DFT results

## gaseous YCp3, name: tris(cyclopentadienyl)yttrium
ωB97X-D3(BJ) results
net Hirshfeld charge on the Y atom: 0.56 e
net charge on each Cp ligand from Hirshfeld population analysis: -0.19 e

## gaseous YCl3(OH2)⁻, doublet, anion of: aquatrichloroyttrium
ωB97X-D3(BJ) results
net Hirshfeld charge on the Y atom: 0.14 e
min. signed Hirshfeld charge on one Cl atom: -0.41 e
maximum Hirshfeld partial charge among the Cl atoms: -0.40 e
Hirshfeld charge on the aqua ligand: 0.06 e
Hirshfeld spin density on Y: 0.92
Hirshfeld N_α − N_β for each Cl atom: 0.02

## gaseous Y(MeCp)2⁻, singlet, anion of: bis(methylcyclopentadienyl)yttrium
ωB97X-D3(BJ) results
net Hirshfeld charge on the Y atom: -0.06 e
Hirshfeld charge on each methylcyclopentadienyl ligand: -0.47 e

## gaseous Y(tBu)Cl2⁺, doublet, cation of: (tert-butyl)dichloroyttrium
ωB97X-D3(BJ) results
net Hirshfeld charge on the Y atom: 0.89 e
Hirshfeld charge q(tBu): 0.55 e
Hirshfeld (stockholder) charge of each Cl atom: -0.22 e
Hirshfeld spin density on Y: 0.12
Hirshfeld spin population on the tert-butyl ligand: 0.86
Hirshfeld N_α − N_β for each Cl atom: 0.00

## gaseous YH(OMe)2, name: hydridodimethoxoyttrium
ωB97X-D3(BJ) results
net Hirshfeld charge on the Y atom: 0.92 e
partial charge (Hirshfeld) of the lone H on central Y: -0.28 e
net Hirshfeld charge per methoxo group: -0.32 e

## gaseous YF3⁺, doublet, cation of: yttrium trifluoride
ωB97X-D3(BJ) results
net Hirshfeld charge on the Y atom: 1.45 e
min. signed Hirshfeld charge on one F atom: -0.28 e
maximum Hirshfeld partial charge among the F atoms: -0.08 e
Hirshfeld spin density on Y: -0.02
lowest Hirshfeld spin population on a single F atom: 0.00
max. Hirshfeld spin on any one F atom: 0.51

## gaseous YO, name: yttrium monoxide
ωB97X-D3(BJ) results
net Hirshfeld charge on the Y atom: 0.61 e
net Hirshfeld charge on the O atom: -0.61 e
Hirshfeld spin density on Y: 1.00
Hirshfeld spin density on O: 0.00

## gaseous YCl2I, name: dichloroiodoyttrium
ωB97X-D3(BJ) results
net Hirshfeld charge on the Y atom: 0.80 e
Hirshfeld (stockholder) charge of each Cl atom: -0.29 e
net Hirshfeld charge on the I atom: -0.23 e

## gaseous YHEt2⁻, doublet, rearranged, anion of: diethylhydridoyttrium
ωB97X-D3(BJ) results
net Hirshfeld charge on the Y atom: 0.12 e
Hirshfeld spin density on Y: 0.91

## gaseous YCl3(NH3)⁺, doublet, cation of: amminetrichloroyttrium
ωB97X-D3(BJ) results
net Hirshfeld charge on the Y atom: 0.88 e
min. signed Hirshfeld charge on one Cl atom: -0.22 e
maximum Hirshfeld partial charge among the Cl atoms: -0.01 e
Hirshfeld ligand charge q(NH₃): 0.36 e
Hirshfeld spin density on Y: 0.01
lowest Hirshfeld spin population on a single Cl atom: 0.00

## gaseous Y(OH)2⁻, singlet, anion of: dihydroxoyttrium
ωB97X-D3(BJ) results
net Hirshfeld charge on the Y atom: -0.26 e
sum of the O and H Hirshfeld charges in each hydroxo ligand: -0.37 e

## gaseous YCl3(NHMe2)⁻, doublet, anion of: trichloro(dimethylamine)yttrium
ωB97X-D3(BJ) results
net Hirshfeld charge on the Y atom: 0.18 e
min. signed Hirshfeld charge on one Cl atom: -0.42 e
maximum Hirshfeld partial charge among the Cl atoms: -0.39 e
Hirshfeld charge on the dimethylamine ligand: 0.02 e
Hirshfeld spin density on Y: 0.82
lowest Hirshfeld spin population on a single Cl atom: 0.01

## gaseous YMeCl2, name: dichloro(methyl)yttrium
ωB97X-D3(BJ) results
net Hirshfeld charge on the Y atom: 0.91 e
methyl ligand Hirshfeld charge q(Me): -0.28 e
Hirshfeld (stockholder) charge of each Cl atom: -0.31 e

## gaseous YF3⁻, doublet, anion of: yttrium trifluoride
ωB97X-D3(BJ) results
net Hirshfeld charge on the Y atom: 0.25 e
Hirshfeld (stockholder) charge of each F atom: -0.42 e
Hirshfeld spin density on Y: 0.97
Hirshfeld N_α − N_β for each F atom: 0.01

## gaseous YBr3⁺, doublet, cation of: yttrium tribromide
ωB97X-D3(BJ) results
net Hirshfeld charge on the Y atom: 0.99 e
min. signed Hirshfeld charge on one Br atom: -0.12 e
maximum Hirshfeld partial charge among the Br atoms: 0.07 e
Hirshfeld spin density on Y: 0.01
lowest Hirshfeld spin population on a single Br atom: 0.00
max. Hirshfeld spin on any one Br atom: 0.49

## gaseous YF⁻, doublet, anion of: yttrium monofluoride
ωB97X-D3(BJ) results
remark: more diffuse functions might bind the anion more
net Hirshfeld charge on the Y atom: -0.61 e
net Hirshfeld charge on the F atom: -0.39 e
Hirshfeld spin density on Y: 1.00
Hirshfeld spin density on F: 0.00

## gaseous YHCl2, name: dichlorohydridoyttrium
ωB97X-D3(BJ) results
net Hirshfeld charge on the Y atom: 0.86 e
net Hirshfeld charge on the H atom: -0.25 e
Hirshfeld (stockholder) charge of each Cl atom: -0.30 e

## gaseous YEtCl2⁺, doublet, cation of: dichloro(ethyl)yttrium
ωB97X-D3(BJ) results
net Hirshfeld charge on the Y atom: 0.99 e
net Hirshfeld charge on the Et ligand: 0.41 e
Hirshfeld (stockholder) charge of each Cl atom: -0.20 e
Hirshfeld spin density on Y: 0.14
Hirshfeld spin population on the ethyl ligand: 0.85
Hirshfeld N_α − N_β for each Cl atom: 0.01

## gaseous YH2⁻, singlet, anion of: yttrium dihydride
ωB97X-D3(BJ) results
net Hirshfeld charge on the Y atom: -0.38 e
Hirshfeld (stockholder) charge of each H atom: -0.31 e

## gaseous YO(OH), name: hydroxooxoyttrium
ωB97X-D3(BJ) results
net Hirshfeld charge on the Y atom: 0.99 e
partial charge (Hirshfeld) of the lone O on central Y: -0.65 e
Hirshfeld charge of the hydroxo ligand: -0.35 e

## gaseous YOCl⁻, doublet, anion of: chlorooxoyttrium
ωB97X-D3(BJ) results
net Hirshfeld charge on the Y atom: 0.14 e
net Hirshfeld charge on the O atom: -0.69 e
net Hirshfeld charge on the Cl atom: -0.45 e
Hirshfeld spin density on Y: 0.98
Hirshfeld spin density on O: 0.00
Hirshfeld spin density on Cl: 0.02

## gaseous YCl2(OMe), name: dichloro(methoxo)yttrium
ωB97X-D3(BJ) results
net Hirshfeld charge on the Y atom: 0.92 e
Hirshfeld (stockholder) charge of each Cl atom: -0.33 e
charge on the MeO ligand from Hirshfeld population analysis: -0.27 e

## gaseous YCl2⁻, singlet, anion of: yttrium dichloride
ωB97X-D3(BJ) results
net Hirshfeld charge on the Y atom: -0.13 e
Hirshfeld (stockholder) charge of each Cl atom: -0.44 e

## gaseous YBr, name: yttrium monobromide
ωB97X-D3(BJ) results
net Hirshfeld charge on the Y atom: 0.26 e
net Hirshfeld charge on the Br atom: -0.26 e

## gaseous YMe2⁻, singlet, anion of: dimethylyttrium
ωB97X-D3(BJ) results
net Hirshfeld charge on the Y atom: -0.11 e
sum of Hirshfeld atomic charges within each CH3 ligand: -0.44 e

## gaseous Y(EtCp)3⁺, doublet, cation of: tris(ethylcyclopentadienyl)yttrium
ωB97X-D3(BJ) results
net Hirshfeld charge on the Y atom: 0.49 e
least positive Hirshfeld charge on one ethylcyclopentadienyl ligand: 0.07 e
most positive Hirshfeld charge on one ethylcyclopentadienyl ligand: 0.35 e
Hirshfeld spin density on Y: -0.01
lowest Hirshfeld spin population on one ethylcyclopentadienyl ligand: 0.14
highest Hirshfeld spin population on one ethylcyclopentadienyl ligand: 0.71

## gaseous YMe2, name: dimethylyttrium
ωB97X-D3(BJ) results
net Hirshfeld charge on the Y atom: 0.63 e
sum of Hirshfeld atomic charges within each CH3 ligand: -0.31 e
Hirshfeld spin density on Y: 0.94
sum of Hirshfeld atomic spin populations within each CH3 ligand: 0.03

## gaseous Y(tBu)Cl2⁻, doublet, anion of: (tert-butyl)dichloroyttrium
ωB97X-D3(BJ) results
net Hirshfeld charge on the Y atom: 0.17 e
Hirshfeld charge q(tBu): -0.39 e
Hirshfeld (stockholder) charge of each Cl atom: -0.39 e
Hirshfeld spin density on Y: 0.85
Hirshfeld spin population on the tert-butyl ligand: 0.12
Hirshfeld N_α − N_β for each Cl atom: 0.02

## gaseous YCl2I⁺, doublet, cation of: dichloroiodoyttrium
ωB97X-D3(BJ) results
net Hirshfeld charge on the Y atom: 1.01 e
min. signed Hirshfeld charge on one Cl atom: -0.18 e
maximum Hirshfeld partial charge among the Cl atoms: -0.12 e
net Hirshfeld charge on the I atom: 0.28 e
Hirshfeld spin density on Y: 0.01
lowest Hirshfeld spin population on a single Cl atom: 0.00

## gaseous YBr2(NH2)⁻, doublet, anion of: amidodibromoyttrium
ωB97X-D3(BJ) results
net Hirshfeld charge on the Y atom: 0.14 e
Hirshfeld (stockholder) charge of each Br atom: -0.40 e
Hirshfeld charge of the amido ligand: -0.33 e
Hirshfeld spin density on Y: 0.93
Hirshfeld N_α − N_β for each Br atom: 0.03
Hirshfeld spin density on the amido ligand: 0.02

## gaseous YCl2(OMe)⁺, doublet, cation of: dichloro(methoxo)yttrium
ωB97X-D3(BJ) results
net Hirshfeld charge on the Y atom: 1.07 e
Hirshfeld (stockholder) charge of each Cl atom: -0.20 e
charge on the MeO ligand from Hirshfeld population analysis: 0.33 e
Hirshfeld spin density on Y: 0.01
Hirshfeld N_α − N_β for each Cl atom: 0.01
integrated spin density on the MeO moiety (Hirshfeld partitioning): 0.96

## gaseous YH(NHMe)2⁺, doublet, cation of: hydridobis(methylamido)yttrium
ωB97X-D3(BJ) results
net Hirshfeld charge on the Y atom: 1.00 e
partial charge (Hirshfeld) of the lone H on central Y: -0.24 e
least positive Hirshfeld charge on one methylamido ligand: -0.10 e
most positive Hirshfeld charge on one methylamido ligand: 0.34 e
Hirshfeld spin density on Y: 0.01
Hirshfeld spin population of the monatomic H ligand on the central Y: 0.00